DFT results

## La-Pt-Zn compound La$_2$Pt$_4$Zn$_5$ (Fmmm)
r2SCAN meta-GGA results
EFG tensor eigenvalue V$_{zz}$ for Pt: -11.0 ×10²¹ V/m²
Pt quadrupolar asymmetry parameter η$_Q$: 0.91

## K2Cu2HgBr6 (C2/m)
r²SCAN+rVV10 results
EFG tensor eigenvalue V$_{zz}$ for Hg: 17.3 ×10²¹ V/m²
Hg quadrupolar asymmetry parameter η$_Q$: 0.15
Hg quadrupolar coupling constant C$_Q$ (absolute value): 162 MHz
highest nuclear quadrupole resonance frequency of mercury: 81.1 MHz

## SrAu2Zn5 (Immm)
r2SCAN meta-GGA results
EFG tensor eigenvalue V$_{zz}$ for Au: -13.3 ×10²¹ V/m²
Au quadrupolar asymmetry parameter η$_Q$: 0.54

## Pd-Pt-Cu compound Pd$_2$Pt$_2$Cu$_5$ (P$\bar{1}$)
r2SCAN meta-GGA results
EFG tensor eigenvalue V$_{zz}$ for Pt: -5.43 ×10²¹ V/m²
Pt quadrupolar asymmetry parameter η$_Q$: 0.12

## Ba-Sr-In compound Ba$_5$Sr$_5$In$_2$ (C2/m)
r2SCAN meta-GGA results
EFG tensor eigenvalue V$_{zz}$ for In: 10.3 ×10²¹ V/m²
In quadrupolar asymmetry parameter η$_Q$: 0.04
In quadrupolar coupling constant C$_Q$ (absolute value): 192 MHz
highest nuclear quadrupole resonance frequency of indium: 32.0 MHz

## Sc-Mg-Ir-Ga compound Sc$_4$MgIr$_2$Ga (R$\bar{3}$m)
r2SCAN meta-GGA results
EFG tensor eigenvalue V$_{zz}$ for Ir: -1.15 ×10²¹ V/m²
Ir quadrupolar asymmetry parameter η$_Q$: 0.00

## calcium gold germanide (CaAu$_4$Ge$_2$) (C2/m)
r2SCAN meta-GGA results
EFG tensor eigenvalue V$_{zz}$ for Au: -22.6 ×10²¹ V/m²
Au quadrupolar asymmetry parameter η$_Q$: 0.11

## Ca8AuSb5 (I-4)
r²SCAN+rVV10 results
EFG tensor eigenvalue V$_{zz}$ for Au: -4.22 ×10²¹ V/m²
Au quadrupolar asymmetry parameter η$_Q$: 0.00
Au quadrupolar coupling constant C$_Q$ (absolute value): 55.9 MHz
highest nuclear quadrupole resonance frequency of gold: 27.9 MHz

## MnRh2Ir5 (I4/mmm)
r2SCAN meta-GGA results
EFG tensor eigenvalue V$_{zz}$ for Rh: -0.22 ×10²¹ V/m²

## magnesium mercury oxide (Mg$_3$HgO$_4$) (Pmn2$_1$)
r2SCAN meta-GGA results
EFG tensor eigenvalue V$_{zz}$ for Hg: 5.18 ×10²¹ V/m²
Hg quadrupolar asymmetry parameter η$_Q$: 0.21
Hg quadrupolar coupling constant C$_Q$ (absolute value): 48.5 MHz
highest nuclear quadrupole resonance frequency of mercury: 24.4 MHz

## HfTaIr (Pmmn)
r2SCAN meta-GGA results
EFG tensor eigenvalue V$_{zz}$ for Hf: -6.27 ×10²¹ V/m²
Hf quadrupolar asymmetry parameter η$_Q$: 0.19
Hf quadrupolar coupling constant C$_Q$ (absolute value): 511 MHz
highest nuclear quadrupole resonance frequency of hafnium: 109 MHz
Ta quadrupolar asymmetry parameter η$_Q$: 0.23

## cesium mercury beryllium fluoride (CsHgBeF$_6$) (C2)
r2SCAN meta-GGA results
EFG tensor eigenvalue V$_{zz}$ for Hg: -10.2 ×10²¹ V/m²
Hg quadrupolar asymmetry parameter η$_Q$: 0.33